Formula	Symmetry	Functional	Remark	Enthalpy of mixing ΔH_mix from the Cm end members CdZn₅S₄Te₂ and CdZn₅S₄Se₂ [meV per atom]
CdZn5S4TeSe	Cm	PBE+D3(BJ)	doubtful: it includes the strain energy of another functional's geometry	-2.174